compound	case	theory	remark	result
CH2CHCH2* on Mo(111)	supercell area of 1.2 nm²	r2SCAN+rVV10//rev-vdW-DF2	-	average formation energy per adsorbate with respect to CH4 and H2 gases, 5.8 adsorbates/nm² 2.35 eV
adlayer of atomic O on Si-terminated MnP-type RhSi(011) (axes b < a < c)	supercell area of 1.58 nm²	rev-vdW-DF2	not checked against measurements; the surface itself rearranges; lies above a mixture of thinner and denser layers in rev-vdW-DF2	average formation energy per adsorbate at a coverage of 5.1 nm⁻², relative to gas-phase O2 -2.37 eV; average formation energy per adsorbate at a coverage of 7.6 nm⁻², relative to gas-phase O2 -2.54 eV